Calculated properties

## Sb2Te2Se (Cm)
DFT-LDA results
remark: doubtful: it includes the strain energy of another functional's geometry
energy of mixing from Sb2Te3 and Sb2Se3 in the R-3m structure: 10.86 meV/atom